Computed values

crystal; space group; theory; result
Au2AgGe; Fm-3m, #225; r2SCAN meta-GGA; average volume per atom 18 A^3/atom
FePtCu2; I-4m2, #119; r2SCAN meta-GGA; net spin moment 0.9 μB per atom